Simulation summary

Rb2HfBr5F (I4mm) by r2SCAN+rVV10 -> average Rb Bader charge 0.88 e, average Hf Bader charge 2.44 e, average Br Bader charge -0.69 e, average F Bader charge -0.74 e